Calculated properties

At the optPBE-vdW level, the (11-20) face of CuRuZn2 (space group R-3m) (t_film = 13.4 Å) shows a DOS near EF (about ±0.2 eV) of 0.605 states/eV per atom.
According to DFT (LDA), the (110) face of Cu2IrNi (space group P4mm) (t_film = 7.4 Å) has a DOS near EF (about ±0.2 eV) of 1.064 states/eV per atom.
At the DFT (PBEsol) level, the (100) face of Au2Pd8Te (space group C2/m) (t_film = 6.9 Å) shows a DOS near EF (about ±0.2 eV) of 0.916 states/eV per atom.
According to DFT (LDA), the (100) surface of Y2HfGa2 (space group P4/mbm) (18.2 Å film) has a DOS near EF (about ±0.2 eV) of 1.105 states/eV per atom.
At the optPBE-vdW level, the (110) face of BRh2Zn (space group Cmcm) (t_film = 13.9 Å) shows a DOS near EF (about ±0.2 eV) of 0.400 states/eV per atom.
At the mBEEF level, the (100) face of Ag5La4Pd2 (space group P2/m) (t_film = 14.8 Å) shows a DOS near EF (about ±0.2 eV) of 0.762 states/eV per atom.
According to DFT (PBEsol), the (110) face of AsFeMn (space group F-43m) (t_film = 3.8 Å) (remark: doubtful) has a DOS near EF (about ±0.2 eV) of 0.852 states/eV per atom and a maximum spin magnetic moment on a single atom of 2.665 μ_B.
According to optB88-vdW, the (010) face of MoNTa (space group Cm) (t_film = 5.9 Å) (remark: doubtful: the cells may differ in a second way, such as a distortion that only some of them made, so their differences needn't come from the stated change) has a DOS near EF (about ±0.2 eV) of 0.611 states/eV per atom.
At the HSE12s level, the (110) face of Co3Hf2Zr (space group P4/mmm) (t_film = 4.4 Å) shows a DOS near EF (about ±0.2 eV) of 0.579 states/eV per atom, a spin polarization near EF of -31.11 % and a maximum spin magnetic moment on a single atom of 1.732 μ_B.
At the DFT (r2SCAN) level, the (100) face of Pd4PtTa2 (space group C2/m) (t_film = 13.3 Å) shows a DOS near EF (about ±0.2 eV) of 0.564 states/eV per atom.
According to DFT (PBEsol), the (001) face of Ge4Ni3 (space group C2/m) (t_film = 14.0 Å) has a DOS near EF (about ±0.2 eV) of 0.523 states/eV per atom.
At the r2SCAN+rVV10 level, the (100) face of Cr3Mo4 (space group I4/mmm) (t_film = 4.5 Å) (remark: doubtful) shows a DOS near EF (about ±0.2 eV) of 0.851 states/eV per atom.